## clean α-Al₂O₃(11̄02) surface, ordered monolayer of the alcohol C12H26O (R-OH → RO* + H*, R = dodecyl, H* on a surface anion), 2.74 molecules per nm², 2 per cell
rev-vdW-DF2 results
remark: this kind of calculation missed its lab check
height of the monolayer's topmost atom above that of the uncoated surface, excluding hydrogen atoms: 8.6 angstrom

## wurtzite beryllium oxide, hydrogen–boron complex (Hᵢ–B_Be), charge 0
r2SCAN meta-GGA results
Be Bader charge (mean of 2 atoms, 3.0 Å from defect centre): 1.72 e
O Bader charge (one atom, 3.0 Å from the defect center): -1.68 e
Be Bader charge (mean of 2 atoms, 3.8 Å from defect centre): 1.72 e

## gaseous Hthd, name: 2,2,6,6-tetramethyl-3,5-heptanedione (enol)
G0W0@ωB97X-D3(BJ)//ωB97X-D3(BJ) results
remark: not checked against measurements
binding energy of occupied level 19 counted down from the HOMO, degenerate levels counted once: 21.1 eV
binding energy of occupied level 20 counted down from the HOMO, degenerate levels counted once: 22.5 eV
binding energy of occupied level 21 counted down from the HOMO, degenerate levels counted once: 23.9 eV
binding energy of occupied level 22 counted down from the HOMO, degenerate levels counted once: 26.0 eV
binding energy of occupied level 23 counted down from the HOMO, degenerate levels counted once: 31.4 eV
binding energy of occupied level 24 counted down from the HOMO, degenerate levels counted once: 32.7 eV

## gaseous S(NEtMe)2, name: bis(ethylmethylamido)sulfur
binary-encounter-Bethe (BEB) theory on G0W0 levels//ωB97X-D3(BJ) results
remark: this method missed its lab check
maximum total electron-impact ionization cross section: 26.9 Å²

## monoclinic gallium oxide, hydrogen–lithium complex (Hᵢ–Li_Ga), charge +1, spin 1, on the Ga site with 4 O at a mean 1.84 Å, about Cs symmetry, nucleus: O with 3 Ga at 1.85 to 2.01 Å, 2.44 Å from the atom with the most spin, mean of 2 alike
HSE06 hybrid DFT results
isotropic ¹⁷O hyperfine constant A_iso: -20.6 MHz
uniaxial hyperfine constant b of the oxygen-17 nucleus (A∥ = a + 2b): -14.0 MHz
eQV_zz/h at the ¹⁷O nucleus: 2.81 MHz
quadrupolar asymmetry parameter ηQ: 0.11
integrated spin magnetization in the atom's Voronoi volume: 0.160 electrons
local s-channel spin population (PAW-sphere projection): 0.006 electrons

## reaction (MeCp)* → cyclo[C(CH2)CHCHCHCH]* + H* on Al-terminated D023-ZrAl3(110)
r2SCAN+rVV10//rev-vdW-DF2 results
remark: not checked against measurements
energy change of the surface reaction, each species adsorbed on its own: 0.33 eV

## titanium (space group P6₃/mmc, No. 194), one chlorine atom captured by a single vacancy
r2SCAN meta-GGA results
remark: not checked against measurements
log10 of the vacancy concentration per host atom required to trap 50% of the Cl at 100 °C: -16.5
log10 of the vacancy concentration per host atom required to trap 50% of the Cl at 400 °C: -9.6
log10 of the vacancy concentration per host atom required to trap 50% of the Cl at 800 °C: -6.5

## the gas-phase insertion TaH3Cp2 + GeH2 → TaH2(GeH3)Cp2
ωB97M-V//ωB97X-D3(BJ) results
remark: this method missed its lab check on transition metals' reaction enthalpies
enthalpy change from reactants to products at 298 K: -205.6 kJ mol⁻¹
reaction Gibbs free energy (T = 100 °C, p = 1 bar): -147.3 kJ mol⁻¹
reaction Gibbs free energy (T = 200 °C, p = 1 bar): -131.1 kJ mol⁻¹
reaction Gibbs free energy (T = 300 °C, p = 1 bar): -114.9 kJ mol⁻¹
reaction Gibbs free energy (T = 400 °C, p = 1 bar): -98.7 kJ mol⁻¹